DFT results

The band of the Si-O stretch of OH bonded to Si (mixed with the motion of the slab's own bonds; 2 modes per cell) at the reacting site before the step O-HfCl3* + tBuOH → O-HfCl2(OtBu)* + HCl (earlier: HfCl4 binds at O-H and loses Cl as HCl) on Q³ α-cristobalite SiO2(101) surface (4.9 SiOH nm⁻²) (1.6 nm² surface cell) was studied in rev-vdW-DF2 (remark: not checked against measurements), where its infrared intensity (per cell, field normal to the surface) equals 2.4 km/mol.